Calculated properties

a-In-Nb-O (In:Nb = 5:1) containing an H_i defect
functional: HISS
remark: a learned potential made the glass; not checked against measurements; single trapped electrons weren't searched, and may be lower in hybrids; some of its traps are shallow in r2SCAN, and may ionise in a larger cell
standard deviation of the ε(+1/-1) transition level across defect sites: 0.27 eV
spread (1σ) of the +1/-1 defect transition level over sites, once any downhill hop has occurred in each charge state: 0.25 eV